Simulation summary

With DFT-PBE, we obtain for SnGeSb2 (R3m) a computed band gap of 0.00 eV.